initially clean W(110) surface with F at a coverage of 21.2 × 10¹⁴ cm⁻², recoil ejection of F from the surface, 6.779 eV primary knock-on atom F in the topmost position, 1 F–W bond to the slab, directed along the normal toward vacuum, 0.85 nm² cell, 0 K, one simulation by r2SCAN molecular dynamics → mag. moment on the F (atomic spheres, 6.86 fs) 0.00 Bohr magnetons, mag. moment on the F (atomic spheres, 15.55 fs) 0.11 Bohr magnetons, mag. moment on the F (atomic spheres, 27.18 fs) 0.38 Bohr magnetons, mag. moment on the F (atomic spheres, 39.39 fs) 0.49 Bohr magnetons, mag. moment on the F (atomic spheres, 56.79 fs) 0.56 Bohr magnetons